{"formula": "triclinic ordered NbAs₀.₅P₀.₅", "sg": "P1", "case": "molybdenum at the niobium position (MoNb) (site 1 of 4), 1 in every 12 substituted", "xc": "SevenNet-l3i5 (machine-learned potential)", "energy of substitution [eV]": 0.60}
{"formula": "orthorhombic ordered Hf₁.₅Zr₀.₅Co", "sg": "Pmc2₁", "case": "nickel at the cobalt position (NiCo) (next to 5 Hf and 2 Zr), 1 in every 8 substituted", "xc": "PET-OMat-S (machine-learned potential)", "energy of substitution [eV]": -0.01}
{"formula": "monoclinic nickel vanadium oxide (NiV₂O₆)", "sg": "C2/c", "xc": "LDA", "largest single-site spin moment (m_max) [μB]": 1.515}
{"formula": "tetragonal gallium aluminum nitride (Ga₂AlN₃)", "sg": "P4̄m2", "case": "carbon at the nitrogen position (CN) (site 1 of 3), 1 in every 24 substituted", "xc": "optB88-vdW", "computed occupied-unoccupied gap [eV]": 0.000}
{"formula": "monoclinic cesium calcium manganese chloride (CsCaMnCl₆)", "sg": "C2", "case": "(100) facet, 10.4 Å thick layer", "xc": "HSE12", "computed energy gap [eV]": 2.36}
{"formula": "triclinic intermetallic CrFeCo₄", "sg": "P1̄", "xc": "MEAM (force field)", "arithmetic mean of the Voigt and Reuss shear moduli [GPa]": 68.58, "Hill Young's modulus EH [GPa]": 185.2, "highest phonon frequency at q = 0 for the cell used in the calculation [1/cm]": 301.1, "energy of mixing ΔE_mix (reference states: CrCo₂ and FeCo₂, both in space group Cmcm) [meV per atom]": 3.359, "Poisson's ratio from the Hill-averaged bulk and shear moduli": 0.350, "longitudinal wave velocity of the polycrystalline aggregate [km s⁻¹]": 5.933}
{"formula": "Heusler NbCo₂Ga", "case": "(110) facet, 4.2 Å thick layer", "xc": "HSE06", "magnetic moment [μB per atom]": 0.49}
{"formula": "orthorhombic magnesium rhodium silicide (MgRh₂Si)", "sg": "Cmcm", "case": "neutral vacancy on the magnesium sublattice (VMg), supercell of 24 atoms", "xc": "PBEsol", "electronic DOS in a window of about ±0.4 eV centered on the Fermi energy [states/eV per atom]": 0.585}
{"formula": "rhombohedral Zn₅S₂SeTe₂", "sg": "R3m", "xc": "PBEsol", "elastic stiffness constant C13 [GPa]": 36.43, "elastic stiffness constant C33 [GPa]": 117.2, "elastic stiffness constant C44 [GPa]": 23.12, "Poisson's ratio from the Hill-averaged bulk and shear moduli": 0.304, "longitudinal wave velocity of the polycrystalline aggregate [km s⁻¹]": 4.341, "polycrystalline transverse sound velocity [km s⁻¹]": 2.305}
{"formula": "tetragonal calcium palladium silver arsenide (Ca₂Pd₃AgAs₄)", "sg": "P4̄m2", "case": "neutral arsenic-on-silver antisite defect (AsAg), pure-element reservoirs, 40-atom supercell", "xc": "PET-OMat-S (machine-learned potential)", "ΔEf [eV]": 0.76}
{"formula": "tetragonal lanthanum aluminum silicide (LaAl₃Si)", "sg": "I4mm", "xc": "r²SCAN", "electronic DOS in a window of about ±0.4 eV centered on the Fermi energy [states/eV per atom]": 0.424}
{"formula": "monoclinic ordered Mg₀.₅Cd₀.₅Se", "sg": "Cm", "case": "(010) facet, 8.5 Å thick layer", "xc": "HISS+SOC", "CBM depth below vacuum [eV]": 3.62}